Relaxed structures from a DFT study of Cr at the coincidence interface of Rh(111) with O-terminated α-quartz SiO2(0001)

They can include metastable forms and reference structures, such as a clean host or a free molecule. Learned potentials proposed many of the starting structures, and made any amorphous part.

A periodic cell (CrO48Rh91Si20, net moment 0.2 μB), relaxed in r2SCAN with the first 25 atoms held:
160
Lattice="9.4058 2.3273 0 -6.7184 6.982 0 1.2485 0.1723 25.9086" pbc="T T T"
Si 6.759 2.801 22.11
Si -1.368 5.138 22.058
Si 3.538 5.823 22.062
Si 2.086 1.313 22.208
O 3.373 4.377 22.746
O -1.417 3.805 22.944
O 6.399 4.162 22.872
O -1.533 6.417 23.088
O -4.511 6.906 23.083
O 6.554 1.607 23.213
O 1.36 2.375 23.244
O 3.611 6.901 23.314
Rh -2.983 6.443 24.559
Rh 3.714 4.147 24.734
Rh -0.254 1.803 24.829
Rh 5.121 1.808 24.815
Rh 1.062 4.144 24.845
Rh 6.403 4.155 24.824
Rh -0.327 6.392 24.82
Rh 5.032 6.444 24.834
Rh 1.053 8.769 24.837
Rh 3.719 8.832 24.817
Rh 2.431 1.874 24.937
Rh -1.655 4.065 24.865
Rh 2.333 6.461 24.858
Rh 2.506 0.869 1.047
Rh 3.823 3.2 1.037
Rh 6.518 3.21 1.039
Rh -0.22 5.517 1.03
Rh 5.14 5.527 1.049
Rh -0.195 0.852 1.107
Rh -1.564 3.2 1.107
Rh 1.154 3.206 1.115
Rh -2.923 5.523 1.055
Rh 2.476 5.518 1.114
Rh -1.547 7.835 1.119
Rh 1.152 7.864 1.05
Rh 3.842 7.857 1.061
Rh 7.856 2.395 3.249
Rh -4.244 4.741 3.244
Rh -0.206 2.404 3.27
Rh 2.483 2.403 3.261
Rh 5.174 2.4 3.274
Rh -1.562 4.723 3.28
Rh 1.132 4.739 3.273
Rh 3.824 4.726 3.255
Rh 6.513 4.722 3.269
Rh -5.579 7.056 3.26
Rh -2.886 7.055 3.29
Rh -0.212 7.051 3.261
Rh 2.477 7.052 3.293
Rh 1.139 1.629 5.469
Rh 3.819 1.626 5.475
Rh 6.506 1.632 5.464
Rh -2.905 3.949 5.465
Rh -0.21 3.956 5.461
Rh 2.477 3.952 5.464
Rh 5.161 3.954 5.458
Rh 7.856 3.952 5.459
Rh -4.243 6.282 5.471
Rh -1.553 6.278 5.466
Rh 1.139 6.284 5.475
Rh 3.82 6.279 5.469
Rh 2.481 8.608 5.47
Rh -0.197 5.516 7.64
Rh 5.164 5.513 7.646
Rh -0.212 0.858 7.659
Rh 2.462 0.853 7.681
Rh -1.545 3.172 7.659
Rh 1.125 3.188 7.678
Rh 3.813 3.182 7.663
Rh 6.514 3.167 7.656
Rh -2.898 5.494 7.662
Rh 2.473 5.496 7.696
Rh -1.555 7.83 7.67
Rh 1.143 7.835 7.666
Rh 3.803 7.836 7.671
Rh 5.153 2.417 9.808
Rh -2.903 7.034 9.813
Rh 5.176 7.045 9.848
Rh -0.21 7.055 9.821
Rh -0.219 2.392 9.872
Rh 2.451 2.389 9.92
Rh 7.841 2.396 9.894
Rh -1.542 4.68 9.851
Rh 1.155 4.731 9.919
Rh 3.786 4.727 9.853
Rh 6.486 4.724 9.853
Rh -5.583 7.033 9.857
Rh 2.475 7.047 9.941
Rh 3.822 1.576 11.927
Rh -1.585 6.218 11.909
Rh 1.123 1.548 12.045
Rh 6.477 1.699 11.994
Cr -2.889 3.939 11.976
Rh -0.194 3.958 12.037
Rh 5.14 3.98 11.952
Rh 7.803 4.026 12.018
Rh 3.866 6.333 12.013
Rh 2.478 8.599 12.038
Rh -4.184 6.269 12.063
Rh 1.064 6.397 12.067
Rh 2.474 4.004 12.218
O 5.591 6.027 13.6
O 5.024 1.423 13.713
O 9.817 2.553 13.715
O 3.928 3.745 13.737
O 1.123 4.103 13.809
O 7.901 4.356 13.993
O 0.391 6.637 14.129
O -3.695 6.223 14.287
Rh -1.657 6.543 14.352
Si 4.38 2.571 14.748
Si 8.923 3.409 14.792
Si -3.569 4.687 14.846
Si 1.169 5.386 14.826
O 2.644 5.906 15.241
O -1.968 4.733 15.364
O 3.247 1.848 15.635
O 0.623 1.882 15.663
O 5.553 3.114 15.695
O 8.107 2.465 15.846
O 5.019 6.495 16.12
O 0.457 4.961 16.226
Si 1.928 1.586 16.547
Si 3.523 6.083 16.585
Si 6.718 2.543 16.661
Si -1.036 4.692 16.746
O -4.851 7.073 17.175
O -0.416 8.047 17.157
O -1.201 3.242 17.375
O 3.498 4.706 17.418
O 3.021 7.275 17.547
O 1.954 2.601 17.792
O -1.489 5.822 17.811
O 6.774 3.492 17.961
Si 3.768 8.509 18.287
Si -0.945 7.226 18.446
Si 2.627 3.87 18.5
Si 7.358 4.864 18.558
O 9.305 2.336 19.032
O 6.173 5.842 18.992
O 1.436 4.746 19.129
O -2.161 7.983 19.197
O 4.811 7.998 19.403
O 0.265 7.014 19.495
O 3.606 3.403 19.684
O -1.079 2.273 19.821
Si 5.698 6.873 20.138
Si 4.365 2.147 20.344
Si 9.111 3.279 20.331
Si 1.046 5.823 20.264
O 5.825 2.614 20.811
O 1.177 1.277 20.881
O -2.468 5.264 20.876
O 2.357 6.318 21.052
O 4.89 6.017 21.218
O 0.079 5.175 21.361
O 3.566 1.624 21.645
O 8.278 2.637 21.551

A periodic cell (CrO48Rh91Si20, net moment 0.9 μB), relaxed in r2SCAN with the first 25 atoms held:
160
Lattice="9.4058 2.3273 0 -6.7184 6.982 0 1.2485 0.1723 25.9086" pbc="T T T"
Si 6.759 2.801 22.11
Si -1.368 5.138 22.058
Si 3.538 5.823 22.062
Si 2.086 1.313 22.208
O 3.373 4.377 22.746
O -1.417 3.805 22.944
O 6.399 4.162 22.872
O -1.533 6.417 23.088
O -4.511 6.906 23.083
O 6.554 1.607 23.213
O 1.36 2.375 23.244
O 3.611 6.901 23.314
Rh -2.983 6.443 24.559
Rh 3.714 4.147 24.734
Rh -0.254 1.803 24.829
Rh 5.121 1.808 24.815
Rh 1.062 4.144 24.845
Rh 6.403 4.155 24.824
Rh -0.327 6.392 24.82
Rh 5.032 6.444 24.834
Rh 1.053 8.769 24.837
Rh 3.719 8.832 24.817
Rh 2.431 1.874 24.937
Rh -1.655 4.065 24.865
Rh 2.333 6.461 24.858
Rh 2.507 0.871 1.048
Rh 3.824 3.201 1.035
Rh 6.519 3.212 1.041
Rh -0.218 5.518 1.031
Rh 1.153 7.865 1.048
Rh -0.192 0.854 1.107
Rh -1.562 3.201 1.104
Rh 1.156 3.207 1.113
Rh -2.922 5.524 1.056
Rh 2.478 5.52 1.115
Rh 5.141 5.528 1.051
Rh -1.547 7.837 1.119
Rh 3.843 7.858 1.06
Rh 7.857 2.399 3.244
Rh -4.239 4.744 3.245
Rh -0.204 2.406 3.27
Rh 2.486 2.406 3.261
Rh 5.177 2.403 3.276
Rh -1.56 4.724 3.279
Rh 1.134 4.741 3.271
Rh 3.826 4.731 3.26
Rh 6.515 4.725 3.271
Rh -5.576 7.059 3.261
Rh -2.882 7.058 3.29
Rh -0.208 7.052 3.255
Rh 2.481 7.055 3.291
Rh 1.142 1.633 5.472
Rh 3.823 1.629 5.472
Rh 6.512 1.633 5.461
Rh -2.899 3.951 5.465
Rh -0.205 3.961 5.459
Rh 2.48 3.956 5.462
Rh 5.161 3.954 5.463
Rh 7.86 3.954 5.461
Rh -4.239 6.288 5.468
Rh -1.547 6.282 5.468
Rh 1.146 6.29 5.468
Rh 3.823 6.289 5.474
Rh 2.485 8.616 5.466
Rh -0.193 5.517 7.644
Rh 5.166 5.516 7.645
Rh -0.203 0.861 7.662
Rh 2.465 0.863 7.679
Rh -1.547 3.184 7.652
Rh 1.127 3.19 7.678
Rh 3.82 3.192 7.655
Rh 6.522 3.182 7.667
Rh -2.892 5.504 7.663
Rh 2.473 5.501 7.7
Rh -1.551 7.838 7.666
Rh 1.149 7.843 7.656
Rh 3.816 7.828 7.673
Rh 5.153 2.418 9.803
Rh 6.49 4.708 9.844
Rh -2.912 7.057 9.808
Rh -0.198 7.059 9.813
Rh 5.166 7.061 9.826
Rh -0.198 2.389 9.878
Rh 2.452 2.389 9.92
Rh 7.852 2.401 9.885
Rh -1.527 4.685 9.853
Rh 1.163 4.725 9.91
Rh 3.786 4.734 9.859
Rh -5.578 7.059 9.873
Rh 2.483 7.06 9.953
Rh 3.828 1.576 11.928
Rh -2.854 3.948 11.943
Rh -1.567 6.255 11.895
Rh 6.494 1.681 11.993
Rh -0.178 3.98 12.028
Rh 5.136 3.959 11.951
Rh 7.815 4.005 12.019
Rh 3.865 6.346 12.044
Rh 2.486 8.639 12.018
Rh -4.194 6.286 12.055
Rh 1.083 6.381 12.069
Cr 1.139 1.517 12.209
Rh 2.461 3.957 12.229
O 5.429 6.007 13.633
O 0.459 0.368 13.693
O 5.027 1.416 13.726
O 3.917 3.729 13.735
O 1.114 4.058 13.82
O 7.883 4.372 14
O 0.389 6.604 14.118
O -3.704 6.22 14.274
Rh -1.668 6.526 14.339
Si 4.368 2.559 14.752
Si 8.909 3.444 14.809
Si -3.612 4.683 14.837
Si 1.159 5.355 14.827
O -2 4.712 15.34
O 2.63 5.876 15.256
O 3.216 1.845 15.624
O 0.589 1.9 15.718
O 5.533 3.104 15.708
O 8.095 2.449 15.814
O 5 6.521 16.143
O 0.428 4.942 16.218
Si 1.916 1.584 16.564
Si 3.509 6.078 16.597
Si 6.714 2.528 16.651
Si -1.072 4.684 16.728
O -0.413 8.031 17.146
O -4.866 7.064 17.174
O -1.233 3.239 17.365
O 3.501 4.704 17.433
O 2.994 7.27 17.554
O 1.971 2.588 17.814
O -1.516 5.821 17.791
O 6.785 3.471 17.955
Si 3.758 8.498 18.289
Si -0.954 7.214 18.435
Si 2.634 3.866 18.515
Si 7.35 4.85 18.556
O 9.303 2.327 19.041
O 6.161 5.819 19
O 1.435 4.734 19.137
O -2.162 7.984 19.188
O 4.811 7.985 19.395
O 0.254 6.995 19.485
O 3.615 3.407 19.698
O -1.076 2.269 19.812
Si 5.699 6.865 20.138
Si 4.37 2.141 20.345
Si 9.113 3.28 20.333
Si 1.045 5.819 20.265
O 5.831 2.604 20.809
O 1.178 1.28 20.88
O -2.462 5.258 20.868
O 2.359 6.318 21.047
O 4.893 6.019 21.226
O 0.083 5.177 21.369
O 3.569 1.616 21.644
O 8.281 2.642 21.555

A periodic cell (CrO48Rh91Si20, net moment 2.3 μB), relaxed in r2SCAN with the first 25 atoms held:
160
Lattice="9.4058 2.3273 0 -6.7184 6.982 0 1.2485 0.1723 25.9086" pbc="T T T"
Si 6.759 2.801 22.11
Si -1.368 5.138 22.058
Si 3.538 5.823 22.062
Si 2.086 1.313 22.208
O 3.373 4.377 22.746
O -1.417 3.805 22.944
O 6.399 4.162 22.872
O -1.533 6.417 23.088
O -4.511 6.906 23.083
O 6.554 1.607 23.213
O 1.36 2.375 23.244
O 3.611 6.901 23.314
Rh -2.983 6.443 24.559
Rh 3.714 4.147 24.734
Rh -0.254 1.803 24.829
Rh 5.121 1.808 24.815
Rh 1.062 4.144 24.845
Rh 6.403 4.155 24.824
Rh -0.327 6.392 24.82
Rh 5.032 6.444 24.834
Rh 1.053 8.769 24.837
Rh 3.719 8.832 24.817
Rh 2.431 1.874 24.937
Rh -1.655 4.065 24.865
Rh 2.333 6.461 24.858
Rh 2.509 0.868 1.045
Rh 3.825 3.199 1.037
Rh 6.521 3.208 1.04
Rh -0.217 5.515 1.03
Rh 5.142 5.525 1.049
Rh 1.155 7.862 1.047
Rh -0.191 0.85 1.105
Rh -1.562 3.197 1.106
Rh 1.157 3.204 1.114
Rh -2.921 5.521 1.054
Rh 2.479 5.516 1.114
Rh -1.546 7.834 1.118
Rh 3.844 7.855 1.062
Rh 7.86 2.393 3.243
Rh -4.238 4.739 3.243
Rh -0.202 2.4 3.268
Rh 2.488 2.4 3.26
Rh 5.179 2.396 3.274
Rh -1.558 4.719 3.278
Rh 1.137 4.735 3.272
Rh 3.829 4.723 3.256
Rh 6.518 4.719 3.269
Rh -0.206 7.047 3.254
Rh 2.483 7.05 3.292
Rh -5.574 7.053 3.26
Rh -2.88 7.052 3.289
Rh 1.145 1.624 5.468
Rh 3.825 1.622 5.474
Rh 6.516 1.627 5.459
Rh -2.897 3.944 5.46
Rh -0.202 3.95 5.458
Rh 2.484 3.947 5.465
Rh 5.168 3.948 5.457
Rh 7.863 3.946 5.462
Rh -4.237 6.278 5.469
Rh -1.543 6.273 5.464
Rh 1.152 6.282 5.465
Rh 3.827 6.276 5.47
Rh 2.489 8.606 5.468
Rh -0.187 5.507 7.634
Rh 5.173 5.503 7.64
Rh -0.205 0.846 7.66
Rh 2.47 0.849 7.674
Rh -1.533 3.164 7.66
Rh 1.137 3.178 7.679
Rh 3.821 3.176 7.664
Rh 6.522 3.168 7.668
Rh -2.884 5.489 7.655
Rh 2.482 5.49 7.697
Rh -1.543 7.827 7.658
Rh 1.155 7.83 7.653
Rh 3.821 7.822 7.686
Rh 5.157 2.401 9.805
Rh -1.521 4.661 9.835
Rh 6.496 4.694 9.847
Rh -2.901 7.041 9.793
Rh -0.187 7.049 9.791
Rh 5.176 7.043 9.82
Rh -0.203 2.373 9.872
Rh 2.461 2.379 9.922
Rh 7.852 2.38 9.891
Rh 1.165 4.717 9.905
Rh 3.793 4.716 9.861
Rh -5.573 7.027 9.859
Rh 2.488 7.039 9.95
Rh 3.845 1.577 11.937
Rh -2.857 3.951 11.943
Rh -1.55 6.246 11.859
Rh 6.484 1.657 11.993
Rh 5.153 3.945 11.958
Rh -0.177 3.967 12.035
Rh 7.82 3.991 12.03
Rh 3.874 6.327 12.037
Rh 2.474 8.602 12.049
Rh 1.145 1.527 12.051
Rh -4.176 6.275 12.055
Rh 1.089 6.38 12.065
Rh 2.466 3.991 12.227
O 9.813 2.525 13.743
O 3.918 3.74 13.739
O 5.477 6.001 13.656
O 5.001 1.4 13.812
O 1.134 4.058 13.819
O 7.895 4.333 13.998
O -3.644 6.221 14.23
O 0.286 6.528 14.153
Cr -1.678 6.542 14.271
Si 4.358 2.585 14.775
Si 8.906 3.382 14.806
Si -3.6 4.707 14.842
Si 1.147 5.338 14.842
O 2.602 5.912 15.257
O -1.994 4.835 15.378
O 0.591 1.858 15.692
O 3.219 1.862 15.66
O 5.518 3.145 15.733
O 8.068 2.442 15.849
O 4.989 6.552 16.136
O 0.437 4.9 16.241
Si 1.904 1.586 16.57
Si 3.498 6.095 16.59
Si 6.684 2.529 16.67
Si -1.066 4.67 16.756
O -0.471 8.021 17.129
O -4.853 7.069 17.189
O -1.284 3.206 17.329
O 3.485 4.71 17.413
O 2.993 7.277 17.563
O 1.927 2.605 17.811
O -1.48 5.787 17.85
O 6.762 3.441 17.997
Si 3.761 8.503 18.297
Si 2.622 3.873 18.503
Si -0.953 7.211 18.451
Si 7.331 4.836 18.558
O 9.305 2.337 19.04
O 6.152 5.817 19
O 1.438 4.753 19.137
O -2.165 7.971 19.206
O 4.808 7.986 19.406
O 0.275 7.027 19.484
O 3.613 3.4 19.674
O -1.072 2.281 19.801
Si 5.696 6.863 20.141
Si 4.366 2.144 20.344
Si 9.113 3.29 20.33
Si 1.048 5.836 20.265
O 5.825 2.611 20.811
O 1.178 1.286 20.879
O -2.465 5.254 20.871
O 2.361 6.327 21.052
O 4.893 6.012 21.227
O 0.078 5.192 21.36
O 8.278 2.65 21.549
O 3.566 1.626 21.646

A slab (CrO48Rh91Si20, net moment 4.7 μB), relaxed in r2SCAN with the first 25 atoms held:
160
Lattice="9.4058 2.3273 0 -6.7184 6.982 0 0 0 39.36" pbc="T T F"
Si 6.759 2.801 15.211
Si -1.368 5.138 15.159
Si 3.538 5.823 15.162
Si 2.086 1.313 15.308
O 3.373 4.377 15.846
O -1.417 3.805 16.044
O 6.399 4.162 15.973
O -1.533 6.417 16.189
O -4.511 6.906 16.183
O 1.36 2.375 16.344
O -0.164 8.589 16.314
O 3.611 6.901 16.414
Rh -2.983 6.443 17.659
Rh 3.714 4.147 17.835
Rh -0.254 1.803 17.93
Rh 5.121 1.808 17.916
Rh 1.062 4.144 17.946
Rh 6.403 4.155 17.924
Rh -0.327 6.392 17.92
Rh 5.032 6.444 17.935
Rh -5.687 6.505 17.917
Rh 1.053 8.769 17.938
Rh 2.431 1.874 18.037
Rh -1.655 4.065 17.965
Rh 2.333 6.461 17.959
O -1.006 1.522 6.525
O 3.76 2.567 6.522
O -4.148 4.896 6.54
O 0.38 6.109 6.5
O 3.198 3.739 7.469
O -4.702 6.044 7.519
O -0.065 7.27 7.524
O -1.517 2.644 7.559
Si 0.858 6.036 8.043
Si -0.591 1.414 8.086
Si 4.126 2.56 8.099
Si -3.802 4.829 8.119
O 2.368 6.277 8.491
O 0.896 1.686 8.586
O 5.585 2.908 8.636
O -2.352 5.136 8.695
O 3.456 1.51 9.122
O 8.156 2.642 9.066
O 0.229 5.002 9.105
O 4.897 6.104 9.116
Si 1.97 1.363 9.743
Si 6.691 2.545 9.748
Si 3.394 5.959 9.691
Si -1.22 4.815 9.791
O 3.217 4.478 10.315
O -4.935 6.85 10.319
O -0.268 8.047 10.334
O -1.295 3.298 10.351
O 3.126 7.009 10.893
O 1.786 2.4 10.976
O 6.607 3.58 10.986
O -1.407 5.823 11.042
Si -5.677 6.042 11.511
Si -2.098 2.58 11.568
Si 2.478 3.737 11.56
Si -0.884 7.244 11.598
O -3.243 3.576 12.082
O 1.358 4.684 12.22
O 2.532 9.227 12.166
O -2.123 8.009 12.3
O 3.555 3.382 12.709
O -4.617 5.714 12.672
O 0.301 7.034 12.678
O -1.087 2.246 12.791
Si -3.703 4.544 13.283
Si -0.312 0.957 13.398
Si 4.353 2.175 13.425
Si 1.046 5.782 13.368
O 5.796 2.666 13.923
O 1.147 1.295 13.987
O -2.452 5.268 13.986
O 2.384 6.27 14.119
O 4.922 5.985 14.36
O 0.097 5.159 14.496
O 8.267 2.674 14.641
O 3.553 1.639 14.726
Rh 5.075 3.373 20.045
Rh 7.771 3.384 20.047
Rh 1.03 5.691 20.043
Rh 1.055 1.028 20.12
Rh 3.757 1.04 20.055
Rh -3.014 3.374 20.058
Rh -0.313 3.374 20.119
Rh 2.403 3.379 20.121
Rh -4.314 5.702 20.07
Rh -1.672 5.696 20.06
Rh 3.727 5.69 20.122
Rh -0.296 8.009 20.128
Rh 2.404 8.039 20.059
Rh -1.64 2.574 22.279
Rh 1.047 2.576 22.292
Rh 3.737 2.572 22.261
Rh 6.425 2.576 22.285
Rh 9.104 2.571 22.259
Rh -2.987 4.917 22.252
Rh -0.306 4.899 22.292
Rh 2.389 4.909 22.281
Rh 5.077 4.901 22.266
Rh -4.326 7.228 22.268
Rh -1.629 7.232 22.294
Rh 1.043 7.225 22.274
Rh 3.732 7.228 22.296
Rh -0.294 1.798 24.471
Rh 2.398 1.796 24.479
Rh 5.076 1.797 24.484
Rh -1.649 4.13 24.473
Rh 1.044 4.132 24.474
Rh 3.736 4.122 24.465
Rh 6.418 4.128 24.466
Rh -5.67 6.453 24.475
Rh -2.985 6.454 24.472
Rh -0.298 6.456 24.485
Rh 2.392 6.459 24.475
Rh 5.078 6.454 24.473
Rh 1.045 8.783 24.475
Rh 1.048 1.031 26.677
Rh 3.737 1.026 26.686
Rh -2.984 3.348 26.664
Rh -0.294 3.349 26.681
Rh 2.376 3.368 26.654
Rh 5.073 3.354 26.673
Rh 7.775 3.361 26.655
Rh -4.325 5.68 26.68
Rh -1.636 5.672 26.673
Rh 1.043 5.689 26.675
Rh 3.734 5.681 26.684
Rh -0.297 8.015 26.702
Rh 2.393 8.016 26.675
Rh 2.39 4.908 28.849
Rh -1.639 2.586 28.855
Rh 1.058 2.574 28.87
Rh 3.739 2.569 28.869
Rh 6.41 2.572 28.875
Rh 9.097 2.582 28.862
Rh -2.976 4.907 28.855
Rh -0.294 4.91 28.863
Rh 5.08 4.904 28.853
Rh -4.323 7.233 28.861
Rh -1.641 7.245 28.916
Rh 1.046 7.235 28.86
Rh 3.736 7.237 28.86
Rh -0.311 1.8 31.014
Rh 2.417 1.791 31.03
Cr 5.07 2.002 30.958
Rh -1.626 4.143 31.02
Rh 1.059 4.12 31.016
Rh 3.744 4.13 31.016
Rh 6.424 4.128 31.017
Rh -3.06 6.405 31.041
Rh -0.222 6.414 31.045
Rh 5.071 6.448 31.014
Rh -5.676 6.46 31.02
Rh 2.389 6.478 31.02
Rh 1.014 8.777 31.032
Rh -1.652 7.655 32.703

A slab (CrO48Rh91Si20, net moment 2.1 μB), relaxed in r2SCAN with the first 25 atoms held:
160
Lattice="9.4058 2.3273 0 -6.7184 6.982 0 0 0 39.36" pbc="T T F"
Si 6.759 2.801 15.211
Si -1.368 5.138 15.159
Si 3.538 5.823 15.162
Si 2.086 1.313 15.308
O 3.373 4.377 15.846
O -1.417 3.805 16.044
O 6.399 4.162 15.973
O -1.533 6.417 16.189
O -4.511 6.906 16.183
O 1.36 2.375 16.344
O -0.164 8.589 16.314
O 3.611 6.901 16.414
Rh -2.983 6.443 17.659
Rh 3.714 4.147 17.835
Rh -0.254 1.803 17.93
Rh 5.121 1.808 17.916
Rh 1.062 4.144 17.946
Rh 6.403 4.155 17.924
Rh -0.327 6.392 17.92
Rh 5.032 6.444 17.935
Rh -5.687 6.505 17.917
Rh 1.053 8.769 17.938
Rh 2.431 1.874 18.037
Rh -1.655 4.065 17.965
Rh 2.333 6.461 17.959
O -1.005 1.52 6.526
O 3.76 2.567 6.523
O -4.151 4.903 6.542
O 0.378 6.112 6.501
O 3.198 3.739 7.47
O -4.703 6.05 7.524
O -0.067 7.272 7.526
O -1.517 2.643 7.559
Si 0.857 6.038 8.044
Si -0.59 1.413 8.087
Si 4.126 2.56 8.1
Si -3.803 4.833 8.12
O 2.367 6.278 8.491
O 0.896 1.688 8.588
O 5.585 2.908 8.637
O -2.352 5.136 8.695
O 3.456 1.51 9.123
O 8.157 2.642 9.067
O 0.229 5.004 9.106
O 4.896 6.106 9.116
Si 1.97 1.364 9.744
Si 6.691 2.545 9.749
Si 3.394 5.961 9.692
Si -1.221 4.815 9.791
O 3.217 4.479 10.316
O -4.935 6.851 10.32
O -0.268 8.048 10.335
O -1.295 3.299 10.352
O 3.125 7.01 10.894
O 1.787 2.401 10.977
O 6.607 3.58 10.987
O -1.408 5.823 11.042
Si -5.678 6.042 11.512
Si -2.098 2.581 11.568
Si 2.479 3.738 11.561
Si -0.884 7.245 11.599
O -3.244 3.577 12.082
O 1.358 4.685 12.22
O 2.532 9.228 12.166
O -2.123 8.01 12.3
O 3.555 3.383 12.709
O -4.618 5.714 12.674
O 0.3 7.034 12.679
O -1.087 2.247 12.791
Si -3.704 4.544 13.283
Si -0.313 0.958 13.398
Si 4.353 2.176 13.425
Si 1.046 5.783 13.368
O 5.796 2.666 13.923
O 1.147 1.296 13.987
O -2.452 5.268 13.986
O 2.384 6.27 14.119
O 4.922 5.984 14.36
O 0.097 5.159 14.496
O 8.267 2.674 14.642
O 3.553 1.639 14.726
Rh 5.075 3.373 20.045
Rh 7.77 3.383 20.047
Rh 1.03 5.691 20.043
Rh 1.056 1.027 20.12
Rh 3.757 1.04 20.054
Rh -3.015 3.374 20.058
Rh -0.313 3.373 20.117
Rh 2.404 3.379 20.122
Rh -4.315 5.702 20.071
Rh -1.672 5.695 20.06
Rh 3.727 5.69 20.123
Rh -0.295 8.008 20.128
Rh 2.404 8.038 20.059
Rh -1.639 2.572 22.277
Rh 1.046 2.578 22.29
Rh 3.737 2.573 22.26
Rh 6.425 2.576 22.284
Rh 9.105 2.571 22.258
Rh -2.987 4.915 22.253
Rh -0.308 4.899 22.29
Rh 2.387 4.91 22.283
Rh 5.078 4.901 22.267
Rh -4.327 7.228 22.269
Rh -1.629 7.231 22.294
Rh 1.042 7.224 22.275
Rh 3.732 7.228 22.297
Rh -0.297 1.8 24.477
Rh 2.397 1.798 24.477
Rh 5.077 1.799 24.479
Rh -1.649 4.13 24.472
Rh 1.045 4.13 24.478
Rh 3.736 4.122 24.466
Rh 6.418 4.13 24.469
Rh -5.671 6.454 24.474
Rh -2.985 6.453 24.471
Rh -0.298 6.453 24.484
Rh 2.392 6.457 24.476
Rh 5.077 6.454 24.474
Rh 1.044 8.784 24.475
Rh 1.043 1.033 26.668
Rh 3.733 1.025 26.676
Rh -2.983 3.348 26.665
Rh -0.297 3.349 26.68
Rh 2.382 3.362 26.67
Rh 5.074 3.353 26.674
Rh 7.768 3.354 26.671
Rh -4.329 5.679 26.68
Rh -1.635 5.679 26.681
Rh 1.047 5.687 26.676
Rh 3.736 5.681 26.687
Rh -0.294 8.012 26.694
Rh 2.398 8.015 26.67
Rh -1.642 2.583 28.867
Rh 1.053 2.576 28.867
Rh 3.731 2.573 28.852
Rh 6.423 2.578 28.86
Rh 9.106 2.578 28.862
Rh -2.978 4.904 28.851
Rh -0.301 4.906 28.859
Rh 2.39 4.907 28.858
Rh 5.081 4.902 28.859
Rh -4.324 7.236 28.854
Rh -1.641 7.233 28.872
Rh 1.047 7.238 28.856
Rh 3.737 7.235 28.863
Rh -0.296 1.802 31.016
Rh 2.387 1.801 31.024
Rh 5.074 1.862 31.042
Rh -1.64 4.131 31.027
Rh 1.046 4.128 31.017
Rh 3.73 4.13 31.015
Rh 6.424 4.131 31.019
Rh -3.035 6.425 31.04
Rh -0.242 6.43 31.045
Rh -5.675 6.459 31.017
Rh 2.393 6.46 31.015
Rh 5.077 6.453 31.016
Rh 1.046 8.788 31.026
Cr -1.641 7.228 32.926
